Task: estimate the r²SCAN molecular dynamics result for the recoil ejection of O from the surface of amorphous Si2N2O with 1.7 NH2, 3.4 OH and 3.4 NH per nm² (kick along the outward normal to the O atom, which has 2 O-Si bonds to the surface and lies 2.79 Å below the highest atom, 1.18 nm² cell at 0 K, one trajectory after a recoil of 17.06 eV) (remark: a learned potential made the glass).
Answer: strongest attractive force pulling the oxygen atom back towards the surface 10.40 eV/Å, height of the O atom above its initial position when the force peaks 1.42 Å, angle between the flight direction and the surface normal as the O comes clear 20 deg, in-plane E_k of the O recoil as it escapes the surface 0.26 eV, kinetic energy in the slab upon escape of the oxygen atom 2.85 eV and Δr_max of the slab atoms as the ejected O comes clear 1.91 Å

Q: What does r²SCAN molecular dynamics give for the recoil ejection of O from the surface of rearranged form of fluorinated β-Ga2O3(010), with terminal F and bridging F (9.664 eV primary knock-on atom O, 1.75 Å deeper than the outermost atom, 3 O–Ga bonds to the slab, directed along the normal toward vacuum, 1.37 nm² cell, 0 K, one simulation)?
A: The strongest attractive force pulling the oxygen atom back towards the surface is 5.85 eV/Å, the height of the O atom above its initial position when the force peaks is 1.42 Å, the angle between the flight direction and the surface normal as the O comes clear is 32 deg, the in-plane E_k of the O recoil as it escapes the surface is 0.14 eV, the kinetic energy in the slab upon escape of the oxygen atom is 0.74 eV and the Δr_max of the slab atoms as the ejected O comes clear is 0.71 Å.